Computed values

Compound, Symmetry, Method, Result
Au6LaCa5, Cmmm, r2SCAN, average QTAIM charge of Ca 1.39 e; average QTAIM charge of La 1.49 e; average QTAIM charge of Au -1.41 e
scandium trialuminide, R-3m, r2SCAN, ρλ along the worst axis 22.6 ×10⁻¹⁶ Ω m²
Sn2In2Mg3, C2/m, r2SCAN, average QTAIM charge of Mg 1.49 e; average QTAIM charge of In -0.62 e; average QTAIM charge of Sn -1.62 e
C15H14O4S, P-1, r2SCAN+rVV10, 2p orbital population per C atom (occupied states) 2.8; occupied C 2p band center relative to the valence band maximum -5.15 eV; 1s orbital population per H atom (occupied states) 0.7; occupied H 1s band center relative to the valence band maximum -5.93 eV; 2p orbital population per O atom (occupied states) 4.6; occupied O 2p band center relative to the valence band maximum -4.19 eV
Ga4AuCa5, P4/mmm, r2SCAN, D(EF) with spin-orbit interaction 0.44 per eV per atom
Na3MnV3S8, R-3m, r2SCAN, magnetic moment per atom 0.60 μB per atom
Pt3FeLa2Si4, P-4m2, r2SCAN, D(EF) with spin-orbit interaction 0.41 per eV per atom; atomization energy per atom with SOC 5.67 eV/atom
Mn2Y3Sb3O14, R-3m, r2SCAN+U, elastic tensor component C11 307 GPa; elastic tensor component C12 111 GPa; elastic tensor component C13 118 GPa; elastic tensor component C33 266 GPa; elastic tensor component C44 101 GPa; elastic tensor component C14 -3.0 GPa